Hf2P3I3 (Pm), atomically thin sheet, 1 layer thick; GGA-PBEsol; near-Fermi-level density of states (DOS, window half-width ≈ 0.2 eV) 0.223 states/eV per atom
FeB-type TiSi (Pnma), (001) surface, 10.0 Å film; LDA (remark: doubtful: it includes the strain energy of another functional's geometry); specific surface energy 2.8 J m-2
Ca2Mg2CdO5 (Immm); MACE-MPA-0 (machine-learned potential); ΔE_f -2.5 eV per atom
MoGeSi (Fdd2); PET-MAD-S 1.6 (machine-learned potential); lowest optical phonon frequency at Γ (imaginary shown as negative) 144.4 cm-1